Computed values

[ωB97M-V/SMD//B3LYP-D4] water-mediated scission of the Si-Si σ bond in SiH3-SiH3 in the aqueous phase (silicon cluster model), no additional explicit H2O molecules, 1 mol/L etchant, direct route without an adduct (remark: this method missed its lab check): ΔG‡ at 25 °C (maximum rise in G from the reactants or any prior minimum) = 174.1 kJ mol⁻¹, base-10 logarithm of the per-bond Eyring rate (s⁻¹) in neat water at 25 °C = -17.7
[r2SCAN-D4/SMD//B3LYP-D4] aqueous cleavage of the Si-N bond of Si(OSi(OH)3)(OH)2-NHSiH3 (a cluster model of nitride with silica on it) by HO2⁻ (keeping its O-O bond), 3 added explicit waters, c(etchant) = 1 mol/L, along the associative path (remark: this method missed its lab check; ωB97M-V's Si-N barriers are far below those from measured etch rates): ΔG‡ at 25 °C (maximum rise in G from the reactants or any prior minimum) = 37.2 kJ mol⁻¹, log10 of the Eyring rate constant per bond (s⁻¹) at 25 °C and 1 M etchant = 6.3